DFT results

[HSE06 ΔSCF on r²SCAN geometries] 4H-silicon carbide, Sc–vacancy defect pair (ScSi–VC), 4H polytype, charge +1, on the C site with 4 Si at 1.88 to 1.90 Å and the Si site with 4 C at 1.88 to 1.89 Å, atom: C with 3 Si at 1.84 to 1.85 Å and 1 Sc at 2.17 Å, 2.2 Å from the defect (remark: such values missed their lab check): C 1s core-level shift relative to the same site in the perfect crystal = -0.57 eV, C 1s core-level shift with respect to the site-averaged pristine bulk value = -0.55 eV
[HSE06 ΔSCF on r²SCAN+rVV10 geometries] α-cristobalite SiO2(101) with 4.9 Q³ silanols/nm², C atom (in a molecule with no bond to the surface; bonded to H, N and 2 C; one of 2 alike) of intact adsorbed SiH3(NiPr2), surface coverage 0.61 nm⁻² (remark: not checked against measurements): core-level C 1s binding-energy shift (relative to C bonded to H, N and 2 C in gaseous SiH3(NiPr2)) = 0.09 eV